Computed values

With r2SCAN+rVV10, we obtain for the (010) surface of RuNi3N in C2/m (11.8 Å film) a mean density of states in a window of roughly ±0.2 eV centred on E$_{F}$ of 0.900 states/eV per atom. Calculations on the (010) surface of Ni3In2Sb2 in Cm (4.1 Å film) with r²SCAN yield a mean density of states in a window of roughly ±0.2 eV centred on E$_{F}$ of 0.624 states/eV per atom. Calculations on the (010) surface plane of Nb-V compound NbV in Cmmm (film 18.6 angstroms in thickness) with GGA-PBEsol yield a mean density of states in a window of roughly ±0.2 eV centred on E$_{F}$ of 1.487 states/eV per atom. With GGA-PBEsol, we obtain for hafnium nickel silicide (HfNi$_{2}$Si$_{2}$) in I4/mmm a mean density of states in a window of roughly ±0.2 eV centred on E$_{F}$ of 0.528 states/eV per atom. Calculations on the (101) surface of RbAu4In2 in I4/mcm (9.1 Å film) with GGA-PBEsol yield a mean density of states in a window of roughly ±0.2 eV centred on E$_{F}$ of 0.368 states/eV per atom. Calculations on orthorhombic MoGe$_{2}$ (100) (film 12.6 angstroms in thickness) with LDA yield a mean density of states in a window of roughly ±0.2 eV centred on E$_{F}$ of 0.483 states/eV per atom. Calculations on the (0001) surface of 4H-Ag in P63/mmc (4.7 Å film) with RPBE (remark: doubtful) yield a mean density of states in a window of roughly ±0.2 eV centred on E$_{F}$ of 0.289 states/eV per atom. Calculations on PtCoO2 in R-3m with GGA-PBE (remark: doubtful) yield a mean density of states in a window of roughly ±0.2 eV centred on E$_{F}$ of 0.162 states/eV per atom. Calculations on a (10-10) film of SnCu (about 11 Å thick) with GGA-PBE (remark: doubtful) yield a mean density of states in a window of roughly ±0.2 eV centred on E$_{F}$ of 0.468 states/eV per atom. With LDA, we obtain for beta-La a mean density of states in a window of roughly ±0.2 eV centred on E$_{F}$ of 1.718 states/eV per atom and a ⟨v$_{F}$⟩ of 4.252 10⁵ m/s. With PBE+D3, we obtain for epsilon-Ag$_{3}$Sn in Pmmn a mean density of states in a window of roughly ±0.2 eV centred on E$_{F}$ of 0.260 states/eV per atom. With GGA-PBE, we obtain for the (11$\bar{2}$0) surface plane of hafnium molybdenum nitride (HfMoN$_{2}$) in P$\bar{6}$m2 (film 8.8 angstroms in thickness) a mean density of states in a window of roughly ±0.2 eV centred on E$_{F}$ of 0.439 states/eV per atom. With LDA, we obtain for the (11$\bar{2}$0) surface plane of Mg-Ag compound MgAg in R$\bar{3}$m (film 4.5 angstroms in thickness) a mean density of states in a window of roughly ±0.2 eV centred on E$_{F}$ of 0.450 states/eV per atom. Calculations on Ge1 Pd2 Si1 in P2$_{1}$ with GGA-PBE yield a mean density of states in a window of roughly ±0.2 eV centred on E$_{F}$ of 0.306 states/eV per atom. With r²SCAN, we obtain for Ge1 Mo1 Si3 W1 in Amm2 a mean density of states in a window of roughly ±0.2 eV centred on E$_{F}$ of 0.077 states/eV per atom. Calculations on the Ni-Al compound Ni$_{3}$Al$_{4}$ in C2/m with GGA-PBE yield a mean density of states in a window of roughly ±0.2 eV centred on E$_{F}$ of 0.510 states/eV per atom. With PBE+D3, we obtain for the Ag-Cu-Al compound AgCuAl$_{2}$ in P4mm a mean density of states in a window of roughly ±0.2 eV centred on E$_{F}$ of 0.362 states/eV per atom. With WC, we obtain for the (001) surface of orthorhombic PtSi in Pnma (14.9 Å film) a mean density of states in a window of roughly ±0.2 eV centred on E$_{F}$ of 0.362 states/eV per atom. Calculations on the (11-20) surface of SnC in P3m1 (7.2 Å film) with GGA-PBE (remark: doubtful) yield a mean density of states in a window of roughly ±0.2 eV centred on E$_{F}$ of 0.115 states/eV per atom. With GGA-PBE, we obtain for Ge1 Si3 W2 (010) in Amm2 (film 9.2 angstroms in thickness) (remark: doubtful) a mean density of states in a window of roughly ±0.2 eV centred on E$_{F}$ of 0.509 states/eV per atom. With WC, we obtain for D1a MoNi$_{4}$ a mean density of states in a window of roughly ±0.2 eV centred on E$_{F}$ of 1.065 states/eV per atom. With LDA, we obtain for a (11$\bar{2}$0)-cut slab of hafnium tungsten carbide (HfWC) (~8 Å thick, outermost Hf replaced by V) a mean density of states in a window of roughly ±0.2 eV centred on E$_{F}$ of 0.807 states/eV per atom, a spin polarization ratio near the Fermi energy of -3.50 % and a largest atomic spin magnetic moment of 0.346 μ_B. Calculations on the (10$\bar{1}$0) surface plane of thallium selenide (TlSe) in P6$_{3}$/mmc (film 4.5 angstroms in thickness) with GGA-PBE (remark: doubtful) yield a mean density of states in a window of roughly ±0.2 eV centred on E$_{F}$ of 0.573 states/eV per atom. Calculations on a (001) film of TiAu2 (about 13 Å thick, with Ag for the outermost Au) with LDA (VWN) yield a mean density of states in a window of roughly ±0.2 eV centred on E$_{F}$ of 1.294 states/eV per atom and a largest atomic spin magnetic moment of 0.000 μ_B.